We ran r2SCAN+rVV10 on RbBC8 [P-62m] and found that its compression modulus is 103 GPa.